{"compound": "TaWRu₆", "space_group": "P4/mmm, tetragonal", "system": "neutral Ta vacancy, 32-atom cell, from the pure elements", "method": "HSE06", "remark": "doubtful: it includes the strain energy of another functional's geometry", "ΔE_f [eV]": 5.8}
{"compound": "Hf₅Sb₃", "space_group": "Fmmm, orthorhombic", "system": "neutral Hf self-interstitial, 32-atom cell, Hf-rich", "method": "optPBE-vdW", "remark": "doubtful: it includes the strain energy of another functional's geometry", "ΔE_f [eV]": 5.0}
{"compound": "InGa6P5As2", "space_group": "R3m", "system": "neutral P vacancy (site 5 of 5), 42-atom cell, from the pure elements", "method": "LDA", "remark": "doubtful: it includes the strain energy of another functional's geometry", "ΔE_f [eV]": 3.6}
{"compound": "NbPt₉Zn₂", "space_group": "P4/mmm, tetragonal", "system": "neutral Pt vacancy (site 4 of 4), 24-atom cell, from the pure elements", "method": "HSE06", "remark": "doubtful: it includes the strain energy of another functional's geometry", "ΔE_f [eV]": 2.0}
{"compound": "TiHfTaSe₆", "space_group": "P3m1, trigonal", "system": "neutral Se vacancy (site 4 of 6), 36-atom cell, from the pure elements", "method": "rev-vdW-DF2", "remark": "doubtful: it includes the strain energy of another functional's geometry", "ΔE_f [eV]": 2.8}
{"compound": "Sr₂InAs₂", "space_group": "Cc, monoclinic", "system": "neutral H interstitial, 30-atom cell, from the pure elements", "method": "r2SCAN", "ΔE_f [eV]": -0.3}
{"compound": "Sb₂S₂Se", "space_group": "C2/m, monoclinic", "system": "neutral S vacancy (2-fold site), 30-atom cell, from the pure elements", "method": "r2SCAN+D3(BJ)", "remark": "doubtful: it includes the strain energy of another functional's geometry", "ΔE_f [eV]": 1.7}
{"compound": "Ta₃Mo₂", "space_group": "I4/mmm, tetragonal", "system": "neutral H interstitial, 25-atom cell, Mo-rich", "method": "HSE06", "remark": "doubtful: it includes the strain energy of another functional's geometry", "ΔE_f [eV]": -0.5}
{"compound": "BaAu₃Si", "space_group": "C2/m, monoclinic", "system": "neutral Au vacancy (8-fold site), 30-atom cell, from the pure elements", "method": "BEEF-vdW", "remark": "doubtful: it includes the strain energy of another functional's geometry", "ΔE_f [eV]": 0.4}
{"compound": "W₃MoS₆Te₂", "space_group": "P-6m2, hexagonal", "system": "neutral antisite Te on the W sublattice (next to 6 S), 36-atom cell, from the pure elements", "method": "PET-MAD-S 1.6 (machine-learned potential)", "remark": "doubtful: it includes the strain energy of another functional's geometry", "ΔE_f [eV]": 5.4}
{"compound": "WP2", "space_group": "C2/m", "system": "neutral P-on-W antisite, 36-atom cell, P-rich", "method": "r2SCAN+SOC", "remark": "doubtful: it includes the strain energy of another functional's geometry", "ΔE_f [eV]": 2.2}
{"compound": "NaLiH₂S₂", "space_group": "C2, monoclinic", "system": "neutral antisite Na on the Li sublattice, 24-atom cell, from the pure elements", "method": "HSE06", "ΔE_f [eV]": 0.5}
{"compound": "TiRhCuAl", "space_group": "F-43m, cubic", "system": "neutral Cu vacancy, 32-atom cell, from the pure elements", "method": "r2SCAN", "ΔE_f [eV]": 0.6}
{"compound": "CaAg₂AlS₄", "space_group": "I-42m, tetragonal", "system": "neutral Al vacancy, 32-atom cell, from the pure elements", "method": "PBEsol", "ΔE_f [eV]": 5.1}
{"compound": "BaSbGaS₄", "space_group": "P2₁/m, monoclinic", "system": "neutral S vacancy (site 3 of 3), 28-atom cell, from the pure elements", "method": "MACE-MPA-0+D3(BJ) (machine-learned potential)", "ΔE_f [eV]": 2.0}
{"compound": "RaWF₆", "space_group": "R-3m, rhombohedral", "system": "neutral F self-interstitial, 24-atom cell, from the pure elements", "method": "r2SCAN", "ΔE_f [eV]": -3.9}
{"compound": "Sc₂IrNi₃", "space_group": "R-3m, rhombohedral", "system": "neutral Ir vacancy, 24-atom cell, from the pure elements", "method": "rMS-RPBEl", "remark": "doubtful: it includes the strain energy of another functional's geometry", "ΔE_f [eV]": 3.2}
{"compound": "Pd₅AuIn₆", "space_group": "P2/m, monoclinic", "system": "neutral C interstitial, 24-atom cell, from the pure elements", "method": "HSE06", "remark": "doubtful: it includes the strain energy of another functional's geometry", "ΔE_f [eV]": 4.4}
{"compound": "La8Ge5Sb", "space_group": "I-4", "system": "neutral La vacancy (3-fold site), 28-atom cell, from the pure elements", "method": "optB86b-vdW", "remark": "doubtful: it includes the strain energy of another functional's geometry", "ΔE_f [eV]": 2.9}
{"compound": "CaZnGe", "space_group": "P6₃/mmc, hexagonal", "system": "neutral Ge vacancy, 24-atom cell, from the pure elements", "method": "r2SCAN+SOC", "ΔE_f [eV]": 2.6}
{"compound": "Ca2Pt3Cu", "space_group": "R-3m", "system": "neutral Pt-on-Ca antisite, 24-atom cell, from the pure elements", "method": "TM", "remark": "doubtful: it includes the strain energy of another functional's geometry", "ΔE_f [eV]": 1.8}
{"compound": "TiPt₄Pd₃Si₈", "space_group": "Pm, monoclinic", "system": "neutral Si vacancy (site 2 of 8), 32-atom cell, from the pure elements", "method": "HSE06", "remark": "doubtful: it includes the strain energy of another functional's geometry", "ΔE_f [eV]": 1.1}
{"compound": "BaCu", "space_group": "R-3m, rhombohedral", "system": "neutral Ba vacancy, 28-atom cell, Ba-rich", "method": "WC", "remark": "doubtful: it includes the strain energy of another functional's geometry", "ΔE_f [eV]": 2.7}
{"compound": "Mo4S7Te", "space_group": "Cm", "system": "neutral Mo vacancy (site 4 of 4), 24-atom cell, from the pure elements", "method": "rVV10", "ΔE_f [eV]": 4.2}